First-principles data

Task: estimate the DFT-HSE06 result for HgSe in No. 205.
Answer: calculated E_gap 0.00 eV
In the lab, HgSe (F-43m) shows a band gap of 0.0 eV (zero-gap material).

Q: What does DFT-r2SCAN give for TaNb2O6 in P42/mnm?
A: The rigidity modulus is 106 GPa and the elastic modulus (E) is 277 GPa.

Task: estimate the r2SCAN+rVV10 result for the (0001) surface of Ti₃V₂As₃ in No. 193.
Answer: electron work function 3.71 eV

Q: What does r2SCAN+rVV10 give for Ba2As in R-3m (remark: the magnetic order is undecided)?
A: The magnetization M is 0.30 μB/atom.

Task: estimate the full matrix elements in PBEsol, on HSE06's bands result for Cd3(BO3)2 in Pnnm (carriers: electrons).
Answer: electron mobility μ_e (full matrix elements) 75 cm2/V·s

Q: What does DFT-r2SCAN give for AlZr₃GeSiSe₃ in No. 115?
A: The volume per atom is 19.1 A^3/atom.

Task: estimate the r2SCAN+rVV10 result for layered monoclinic GeSe₂.
Answer: magnetization M 0.00 μB/atom

Q: What does G0W0 from r2SCAN give for LiMg₃InO₅ in No. 63?
A: The calculated difference between the direct and fundamental G0W0 band gaps without excitonic effects is 0.66 eV.

Q: What does r2SCAN+rVV10 give for Ni₂Cu₂Zn₃Ge in No. 166?
A: The rigidity modulus is 44 GPa and the elastic modulus (E) is 121 GPa.

Q: What does DFT-r2SCAN give for the (100) surface of Ba₄ThHf₃O₁₂ in No. 128?
A: The surface energy σ is 1.11 J m-2.

Task: estimate the DFT-r2SCAN result for TiNb3Se2 in C2/m.
Answer: magnetization M 0.00 μB/atom

Q: What does r2SCAN+rVV10 give for K₂PbSnBr₂Cl₄ in No. 1?
A: The mass density is 3.71 g/cm^3, the energy relative to the most stable decomposition products is 34 meV/atom and the atomisation energy per atom is 3.25 eV/atom.

Task: estimate the DFT-r2SCAN result for Pd₃AgAu₅ in No. 157.
Answer: mass density 15.69 g/cm^3, energy relative to the most stable decomposition products 40 meV/atom, atomisation energy per atom 3.64 eV/atom and density of states at the Fermi energy 0.38 per eV per atom

Task: estimate the DFT-r2SCAN result for TaPt₅Zn in No. 123.
Answer: calculated E_gap 0.00 eV

Task: estimate the DFT-r2SCAN result for LaInN₂ in No. 62.
Answer: bulk modulus B 138 GPa

Q: What does DFT-r2SCAN give for BaAl₂C₂ in No. 38?
A: The magnetization M is 0.00 μB/atom.